monoclinic HfO2, carbon incorporated on the oxygen sublattice complexed with zirconium incorporated on the hafnium sublattice, charge +3, spin 1/2, on the O site with 3 Hf at a mean 2.08 Å, about C1 symmetry, nucleus: Hf with 6 O at 2.03 to 2.28 Å and 1 C at 2.45 Å, 2.45 Å from the atom with the most spin by HSE06 hybrid DFT (remark: the isotropic part lacks core polarization) => ¹⁷⁷Hf principal hyperfine coupling constant (smallest in magnitude) 53.3 MHz, intermediate-magnitude principal value of the ¹⁷⁷Hf hyperfine tensor 53.6 MHz, ¹⁷⁷Hf principal hyperfine coupling constant (largest in magnitude) 73.9 MHz
HfSiO4 (I41/amd), N on O's site next to N on O's site, charge -1, spin 1/2, about C1 symmetry, nucleus: Hf with 2 N at 2.03 to 2.24 Å and 6 O at 2.15 to 2.36 Å, 2.24 Å from the atom with the most spin by HSE06 hybrid DFT (remark: this charge is never the stable one; the isotropic part lacks core polarization) => ¹⁷⁷Hf principal hyperfine coupling constant (smallest in magnitude) -19.2 MHz, intermediate-magnitude principal value of the ¹⁷⁷Hf hyperfine tensor -19.8 MHz, ¹⁷⁷Hf principal hyperfine coupling constant (largest in magnitude) -21.3 MHz
ZrHfO4 (Pc), aluminum incorporated on the hafnium sublattice complexed with titanium incorporated on the hafnium sublattice, polar orthorhombic phase, Hf and Zr in alternate (001) planes, charge -2, spin 1/2, about C1 symmetry, nucleus: Hf with 7 O at 2.01 to 2.32 Å, 3.77 Å from the atom with the most spin by HSE06 hybrid DFT (remark: hardly checked against measurements for such a metal; the isotropic part lacks core polarization) => ¹⁷⁷Hf principal hyperfine coupling constant (smallest in magnitude) 1.52 MHz, intermediate-magnitude principal value of the ¹⁷⁷Hf hyperfine tensor 1.55 MHz, ¹⁷⁷Hf principal hyperfine coupling constant (largest in magnitude) 2.17 MHz